Calculated properties

[rev-vdW-DF2] the sublimation 1/2 Ga2(C4H7O3)2(Me)4(s) → GaC6H13O3(g) (C4H7O3 has SMILES COC(=O)C(C)[O-]), molecular crystal, space group P21, 2 formula units per primitive cell (remark: this method missed its lab check on differences between like compounds): zero-point contribution to ΔH_sub = -4.8 kJ mol⁻¹
[r2SCAN+rVV10] a shorted capacitor of polar (Pca21) Hf0.5Zr0.5O2 (001) between N-ended TiN(111) electrodes, 8 cation planes thick, ordered alloy, rock-salt TiN strained to fit the film, abrupt single-domain model, polarization counted from cubic fluorite, with 1 O added for each outermost cation at its top interface, polarized away from the top interface, at the interface that the polarization points toward (remark: not checked against measurements; an electrode reconstructed; the film reconstructed here): areal density of contacts between hafnium in the film and titanium in the electrode = 10.1 per nm², minimum d(Hf–Ti) across the interface (film Hf, electrode Ti) = 3.29 angstrom, average length of interfacial contacts between Hf atoms of the film and Ti atoms of the electrode = 3.53 angstrom
[ωB97M-V/SMD//B3LYP-D4 with 12 explicit outer waters and a learned potential's vibrations] aqueous conversion of [Zr(C5H8NO2)(OH)3(H2O)] (octahedral, singlet, ligand bound by 1 amine N and 1 carboxyl O) to [Zr(C5H9NO2)(OH)4(H2O)] (octahedral, singlet, ligand bound by 1 carboxyl O, protonated at amine N), balanced by liquid water; ligand, in any protonation state: L-prolinate (remark: not checked against measurements; unsure by about 10 kJ/mol): standard Gibbs energy change at 25 °C = 7.0 kJ mol⁻¹
[r²SCAN] substitutional Hg at the Σ9 (221)[11̄0] symmetric tilt grain boundary of fcc Al, one Hg atom per 0.48 nm² of boundary, pulled along its normal at 0 K with the lateral lattice held, 80-site bicrystal 5.6 Å across at its narrowest with boundaries 14 Å apart (remark: a rearranged structure's, as it gave way in part first, so it may depend much on the loading steps): mean lateral stress at maximum σn, tensile stresses positive = 6.4 GPa, shear stress on the boundary plane at the peak normal stress = 0.1 GPa
[rev-vdW-DF2//r2SCAN+rVV10] Si0.5Ge0.5(100)-(2×1), with one Cl on each dimer atom, etch step (*Si)GeCl3 + Cl(g) → *Si• + GeCl4(g) (Cl• breaking the last Ge-Si back bond, from the Ge side; once the site has reacted with 2 Cl2), at a site where one Ge atom starts bonded to Cl at 2.17, Cl at 2.17, Cl at 2.17, Si at 2.52 Å, 1.22 nm² cell (remark: not checked against measurements; includes the strain of a crowded layer; its electronic state is in doubt; one random arrangement of the alloy): desorption energy (E_des) of the gas-phase product = 0.31 eV
[r²SCAN] GaP, interstitial aluminum (Alᵢ), charge +1: distance between Al and its nearest P neighbour = 2.33 angstrom, bond-stretching force constant k between Al and its nearest P neighbor = 7.6 eV/Å², Al–P distance (2nd to 4th nearest P atoms) = 2.43 angstrom, radial force constant kr between Al and each of the 2nd to 4th closest neighbouring P atoms = 4.9 eV/Å², distance between Al and its nearest Ga neighbour = 2.56 angstrom, bond-stretching force constant k between Al and its nearest Ga neighbor = 4.7 eV/Å²
[r2SCAN+rVV10//rev-vdW-DF2] reaction IrCp(CO)2* → Ir(cyclo[CCHCHCHCH])(CO)2* + H* on Ir(111) precovered with 5.6 NH per nm², 1.61 nm² cell (remark: the same calculation in rev-vdW-DF2 missed its lab check on clean surfaces' barriers; the layer has a lower arrangement that the search missed; counts from the reactant's rearranged layer; the top may be too high, as its layer is in a higher form than the reactant's; the search may have missed a lower arrangement of the layer): Ea,app (from the gas-phase reactant) = -1.48 eV
[r²SCAN] In-Ga-O in the amorphous phase (In:Ga at. ratio 1:2), Ga atom (bonded to 4 O; 3.16 Å from the defect) at interstitial H (charge -1; as H on metal; nearest metals In at 1.9 Å, In at 2.0 Å, Ga at 3.2 Å, Ga at 3.2 Å and In at 3.5 Å) (remark: not checked against measurements; a learned potential made the glass; usually not the lowest form at this charge; includes a lasting rearrangement of the glass; without the cell's charged background, about 0.2 eV higher per unit of positive charge; with the core hole its sign may differ): initial-state chemical shift of the Ga 1s binding energy from its mean in the defect-free film = 0.01 eV, defect-induced initial-state shift in the Ga 1s binding energy of the same atom = 0.17 eV
[r²SCAN] additional O atom in a-Ni₅₀Zr₅₀, in one cell, at the most stable site, with nearby atoms Zr 2.09, Zr 2.13, Zr 2.13, Zr 2.14 Å away, without zero-point energy (remark: not checked against measurements; a learned potential made the glass): E_sol (most stable site, per atom, vs. triplet O₂ gas) = -5.27 eV
[LDA] La/F co-substituted polar orthorhombic ZrO₂, La at 6.25% of the cation sublattice and F at 3.12% of the anion sublattice, stress-free, one quasi-random Zr30La2O62F2 cell, uniform polarization reversal through the tetragonal structure (remark: not checked against measurements): ferroelectric switching barrier = 32.7 meV per formula unit, energy of the switched state relative to the initial state, with the dopant sites unchanged = 11.6 meV per formula unit, c-axis spontaneous polarization, half the polarization change on switching = 49.9 μC/cm²
[r²SCAN] amorphous indium gallium zinc oxide with an atomic ratio of In:Ga:Zn = 1:2:1, O atom (bonded to 1 In and 3 Zn; 3.64 Å from the defect) at interstitial H (charge -1; as H on metal; nearest metals Zn at 1.7 Å, Ga at 1.9 Å, Zn at 2.4 Å, Ga at 2.5 Å and In at 3.4 Å) (remark: not checked against measurements; a learned potential made the glass; usually not the lowest form at this charge; without the cell's charged background, about 0.2 eV higher per unit of positive charge; with the core hole its sign may differ): initial-state chemical shift of the O 1s binding energy from its mean in the defect-free film = -0.45 eV, defect-induced initial-state shift in the O 1s binding energy of the same atom = -0.08 eV
[r2SCAN+rVV10//rev-vdW-DF2] the reaction NiCp(NO)* → Ni(NO)* + (Cp)* on Ni-terminated δ-Ni2Si(100) (axes b < a < c) precovered with 5.7 CH3 per nm², 1.05 nm² cell (remark: the same calculation in rev-vdW-DF2 missed its lab check on clean surfaces' barriers; the layer rearranges into a higher form than its reference, and a lower one may exist): ETS − EIS, with the adsorbed reactant as initial state = 1.66 eV, Ea,app (from the gas-phase reactant) = -0.11 eV